YPtSn [F-43m]
functional: DFT (LDA)
ΔE$_{f}$: -1.1 eV per atom

ordered Al$_{0.5}$Ga$_{0.5}$N [P3m1]
functional: DFT-r2SCAN
orientationally averaged effective hole mass (harmonic average): 0.694 m_0
arithmetic mean of the Voigt and Reuss shear moduli: 121.5 GPa
isotropic Young's modulus in the Voigt–Reuss–Hill (VRH) scheme: 304.3 GPa
elastic stiffness c11: 383.0 GPa
elastic stiffness c12: 137.0 GPa

Pb$_{4}$GaTaO$_{8}$ [Cmmm], in the Ba$_{4}$GaTaO$_{8}$ lattice
functional: MS0
orientationally averaged effective hole mass (harmonic average): 0.547 m_0

Ta$_{3}$W [Immm]
functional: DFT-r2SCAN
shear sound speed (polycrystalline): 2.197 km s⁻¹
Θ$_{D}$ (elastic): 283.1 K

PdPt$_{2}$Si$_{4}$ [R-3m]
functional: DFT-HSE06
mean density of states in a window of roughly ±0.2 eV centred on E$_{F}$: 0.252 states/eV per atom

In$_{4}$Ga$_{2}$P$_{3}$As$_{3}$ [P-4m2]
functional: SG4
CBM effective mass: 0.03 m_0

Ag$_{7}$Pb$_{3}$ [C2/m]
functional: DFT-r2SCAN
ΔE$_{f}$: 0.1 eV per atom

C$_{8}$H$_{8}$N$_{18}$O$_{8}$ [P-1], under biaxial strain of -1% in the (001) plane
functional: N12
orientationally averaged effective hole mass (harmonic average): 5.736 m_0